{"compound": "NaAg2ScCl6", "space_group": "R3", "method": "DFT-r2SCAN", "ρ [g cm⁻³]": 3.445, "⟨dNN⟩ [angstrom]": 2.554, "a-axis lattice constant [angstrom]": 6.770, "c [angstrom]": 18.08, "average distance from the Sc site to its 6 nearest neighbors [angstrom]": 2.503}
{"compound": "CaS2", "space_group": "C2/c", "method": "DFT-r2SCAN", "ρ [g cm⁻³]": 2.583, "⟨dNN⟩ [angstrom]": 2.370, "a-axis lattice constant [angstrom]": 8.841, "b lattice parameter [angstrom]": 4.347, "c [angstrom]": 8.016, "∠(a, c) of the conventional cell [degrees]": 119.5}
{"compound": "AgGa2Si5", "space_group": "C2/m, #12", "method": "DFT-PBEsol", "ρ [g cm⁻³]": 5.048, "⟨dNN⟩ [angstrom]": 2.606, "a-axis lattice constant [angstrom]": 7.374, "b lattice parameter [angstrom]": 7.370, "c [angstrom]": 5.778, "∠(a, c) of the conventional cell [degrees]": 125.7}
{"compound": "Ru4Zn2AlGe", "space_group": "P4/mmm, #123", "method": "DFT-r2SCAN", "ρ [g cm⁻³]": 9.882, "⟨dNN⟩ [angstrom]": 2.581, "a-axis lattice constant [angstrom]": 4.226, "c [angstrom]": 5.973, "average distance from the Al site to its 8 nearest neighbors [angstrom]": 2.600}
{"compound": "Pb2Se3", "space_group": "R-3m, #166", "method": "r2SCAN+rVV10", "ρ [g cm⁻³]": 7.897, "⟨dNN⟩ [angstrom]": 2.896, "a-axis lattice constant [angstrom]": 4.165, "c [angstrom]": 27.35, "average distance from the Pb site to its 6 nearest neighbors [angstrom]": 2.956}
{"compound": "RuNi3Al4", "space_group": "Im-3m, #229", "method": "DFT-r2SCAN", "ρ [g cm⁻³]": 6.573, "⟨dNN⟩ [angstrom]": 2.509, "a-axis lattice constant [angstrom]": 5.795, "average distance from the Ru site to its 8 nearest neighbors [angstrom]": 2.509}
{"compound": "In3GaSbAs3", "space_group": "Amm2, #38", "method": "DFT-r2SCAN", "ρ [g cm⁻³]": 5.524, "⟨dNN⟩ [angstrom]": 2.577, "a-axis lattice constant [angstrom]": 4.326, "b lattice parameter [angstrom]": 8.631, "c [angstrom]": 12.25, "average distance from the Sb site to its 4 nearest neighbors [angstrom]": 2.725}
{"compound": "SrSb2SnO6", "space_group": "R3, #146", "method": "DFT-PBEsol", "ρ [g cm⁻³]": 5.337, "⟨dNN⟩ [angstrom]": 2.067, "a-axis lattice constant [angstrom]": 6.016, "c [angstrom]": 16.25, "average distance d_avg from Sb to the 6 nearest atoms [angstrom]": 2.492}